CdMnS2 (Cm) / LDA / conduction-band effective mass: 1.24 m_e
HfPtS4 (P1), at 3 GPa / TASK / conduction-band effective mass: 0.72 m_e
rhombohedral BaNbO6ScSr (R3) / SOGGA / conduction-band effective mass: 0.66 m_e
Cs3AuGe4 (Pmmn), -1.2% biaxial strain in the (001) plane / PBEsol / conduction-band effective mass: 0.92 m_e
monoclinic INaO2 (C2/c) / r2SCAN / conduction-band effective mass: 0.55 m_e
tetragonal GeN8Si4Zr (I-4) / r2SCAN / conduction-band effective mass: 0.49 m_e
monoclinic Ca4GeS6Sn (C2/m) / PBEsol (remark: doubtful) / conduction-band effective mass: 0.19 m_e
rhombohedral Hg2Mg2S5Zn (R3m) / LMBJ / conduction-band effective mass: 0.28 m_e
cubic Bi12HfO20 (I23) / r2SCAN / conduction-band effective mass: 0.54 m_e
rhombohedral LiO6Ti2Y (R3), ε_[11-20] = -0.5%, uniaxial / r2SCAN (remark: doubtful) / conduction-band effective mass: 2.41 m_e
triclinic C4H4GaI3N2 (P-1), under biaxial strain of -3.6% in the (010) plane, other dimensions fixed / r²SCAN+D4 (remark: doubtful) / conduction-band effective mass: 4.18 m_e
BeMnTe2 (I-42d) / r2SCAN (remark: not the ground state) / conduction-band effective mass: 1.41 m_e
tetragonal AsBrH4 (P4/nmm), fixed PH4Br cell / LDA / conduction-band effective mass: 0.65 m_e
cubic Mg6O8Ti (Fm-3m), ε_[001] = -1%, uniaxial / MS1 (remark: doubtful) / conduction-band effective mass: 3.06 m_e
monoclinic Ag2GaSbTe4 (C2) / HLE16 (remark: doubtful) / conduction-band effective mass: 0.70 m_e
orthorhombic AsMgSbSi (I212121) / PBEsol / conduction-band effective mass: 0.14 m_e
triclinic C10H15N3S8 (P1) / r²SCAN+D4 / conduction-band effective mass: 3.10 m_e
Cs4BeAsP (R3m) / PBEsol / conduction-band effective mass: 0.30 m_e
triclinic HfMo2O10Ti (P-1), uniaxial strain ∥ [001]: +2.4%, transverse dimensions constant / r²SCAN+rVV10 / conduction-band effective mass: 1.18 m_e
monoclinic C6H2Cl2O4 (P21/c), at 6 GPa / TASK / conduction-band effective mass: 2.53 m_e
hexagonal Bi2CaHfO6 (P-6m2) / LDA / conduction-band effective mass: 0.55 m_e
rhombohedral As2BaO11Ta2 (R-3m) / PBEsol / conduction-band effective mass: 0.61 m_e
triclinic C14H16Cl2N2O6 (P-1), under biaxial strain of -1.2% in the (100) plane / r²SCAN+D3(BJ) (remark: doubtful) / conduction-band effective mass: 8.80 m_e
Au2CdSiS2Se2 (C2) / HSE06 / conduction-band effective mass: 0.22 m_e